| compound | symmetry | theory | optical dielectric constant calculated with r2SCAN | observed |
|---|---|---|---|---|
| MgGaAlTe4 | I-4 | r2SCAN meta-GGA | 6.94 | - |
| BaCaZnP2 | Cmc21 | r2SCAN meta-GGA | 8.84 | - |
| Cu2CdSiSe4 | Pmn21 | r2SCAN meta-GGA | 8.15 | - |
| Cu2MgSiSe2S2 | Pmn21 | r2SCAN meta-GGA | 6.53 | - |
| SrCaP2 | P-62m | r2SCAN meta-GGA | 7.09 | - |
| phoenicochroite (lead chromate oxide) | - | r2SCAN meta-GGA | 4.92 | - |
| Ca2AlTaO6 | P21/c | r2SCAN meta-GGA | 4.00 | - |
| Ga2SiS | I-42d | r2SCAN meta-GGA | 10.19 | - |
| CsSbTeO6 | Imma | r2SCAN meta-GGA | 3.61 | - |
| Mg4Se3S | R3m | r2SCAN meta-GGA | 4.13 | - |
| Bi2O3 | P-421c | r2SCAN meta-GGA | 5.97 | - |
| GaAl3As4 | P-43m | r2SCAN meta-GGA | 8.90 | - |
| MgZn2Se3 | Cc | r2SCAN meta-GGA | 5.57 | - |
| TmCuO2 | R-3m | r2SCAN meta-GGA | 4.68 | - |
| Cu2HgSiS4 | Pmn21 | r2SCAN meta-GGA | 8.07 | - |
| MgCd2ZnSe4 | I-4 | r2SCAN meta-GGA | 5.77 | - |
| NaLiTe | Pnma | r2SCAN meta-GGA | 4.79 | - |
| CdAlSbSe | I212121 | r2SCAN meta-GGA | 8.41 | - |
| chalcopyrite copper indium disulfide | I-42d | r2SCAN meta-GGA | 9.19 | electronic permittivity 6.3 (298 K, from refractive index squared) |
| Si(CN2)2 | Pn-3m | r2SCAN meta-GGA | 2.47 | - |
| Zn3WN4 | Pmn21 | r2SCAN meta-GGA | 6.35 | - |
| monazite-type yttrium orthophosphate | - | r2SCAN meta-GGA | 3.27 | - |
| InPaO4 | I41/amd | r2SCAN meta-GGA | 5.37 | - |
| AgHgSBr | Pmma | r2SCAN meta-GGA | 5.46 | - |
| Cu2ZrSeS2 | C2/m | r2SCAN meta-GGA | 9.44 | - |
| Th3N4 (trithorium tetranitride) | R-3m | r2SCAN meta-GGA | 8.05 | - |
| KInW2O8 (potassium indium double tungstate) | P-3m1 | r2SCAN meta-GGA | 2.82 | - |
| B-type yttrium(III) oxide | - | r2SCAN meta-GGA | 4.03 | Y2O3 (Ia-3): electronic permittivity 3.7 (from n squared) |
| M'-YTaO4 | P2/c | r2SCAN meta-GGA | 4.30 | - |
| Al2Ge2O7 | C2/c | r2SCAN meta-GGA | 2.97 | - |
| Ba3Te2O9 | P63/mmc | r2SCAN meta-GGA | 3.61 | - |
| CaHfGeO5 | C2/c | r2SCAN meta-GGA | 3.53 | - |